DFT results

Compound & Symmetry & System & Theory & Remark & Result \\
\hline
K$_{2}$Ta$_{2}$SeS$_{3}$ & P3m1 & - & DFT-PBEsol & - & E$_{form}$ -1.17 eV atom⁻¹ \\
Mg$_{2}$HfZrN$_{4}$ & P2/m & - & DFT-PBEsol & - & Debye temperature from elastic constants 649.0 K \\
CsRbNa2SeTe & P4mm & - & DFT-PBEsol & - & V/N 34.6 A^3/atom \\
AgBrCl & P2$_{1}$/m & uniaxial strain ε = +2% along [010] & r²SCAN+D3(BJ) & - & lattice parameter a 6.653 Å; lattice parameter b 3.726 Å; c 6.904 Å; density ρ 4.794 g/cm3; mean nearest-neighbour (NN) spacing 2.524 Å; shortest center-to-vertex distance in the Cl coordination polyhedron 2.489 Å \\
KRbMg$_{3}$GeP$_{4}$ & P2 & - & PET-MAD-S 1.6+D3(BJ) (machine-learned potential) & - & V/N 24.5 A^3/atom \\
TiV$_{2}$Co$_{6}$Sn$_{3}$ & Immm & at p = 16 GPa & PBEsol+DMFT & - & largest screened d-shell local moment in the paramagnetic phase 0.568 Bohr magnetons; maximum equal-time d-shell moment 1.913 Bohr magnetons; m*/m$_{band}$ 1.896 \\
YMo2Al4 & I4/mmm & - & DFT-PBEsol & - & N(E) within ~0.2 eV of E$_{F}$ 0.502 states/eV per atom; polycrystalline shear modulus in the Voigt-Reuss-Hill approximation 89.82 GPa; Hill-averaged Young's modulus 221.9 GPa; single-crystal elastic constant C11 245.7 GPa; single-crystal elastic constant C12 103.2 GPa; single-crystal elastic constant C13 63.40 GPa \\
Ru$_{2}$Co$_{2}$PtNi & P4/mmm & - & r²SCAN+rVV10 & doubtful: it includes the strain energy of another functional's geometry & E$_{form}$ 0.14 eV atom⁻¹ \\
MgYPt2Al2 & P-3m1 & - & MACE-MPA-0 (machine-learned potential) & - & lowest optical phonon frequency at Γ (imaginary shown as negative) 64.21 cm^-1 \\
InSbSeTe2 & C2/m & +1% uniaxial strain along [010] & MACE-MPA-0+D3(BJ) (machine-learned potential) & - & V/N 29.7 A^3/atom \\
KAgN$_{2}$S$_{6}$ & R3m & - & DFT-PBEsol & - & V/N 21.1 A^3/atom \\
Ag$_{2}$Ga$_{2}$Se$_{3}$Te & C2 & - & SOGGA & without LO-TO splitting & highest-frequency Γ mode without LO–TO splitting 236 cm^-1 \\
VTaGe4 & C2/m & - & DFT-HSE06 & - & V/N 15.2 A^3/atom \\
FeAl & Cmcm & - & r²SCAN+rVV10 & - & net magnetic moment μ 1.05 μB per atom \\
CuAuSn & I4mm & - & DFT-PBEsol & - & density ρ 12.06 g/cm3; mean nearest-neighbour (NN) spacing 2.667 Å; lattice parameter a 3.593 Å; c 8.088 Å; ⟨d⟩ from the Cu site to its 10 NNs 2.841 Å \\
La4AlGa3 & Cm & -2% biaxial strain in the (001) plane & CHGNet 0.3.0 (machine-learned potential) & doubtful: it relaxed to a cell whose proportions differ from the given one's by over 8% & lowest optical phonon frequency at Γ (imaginary shown as negative) 34.68 cm^-1 \\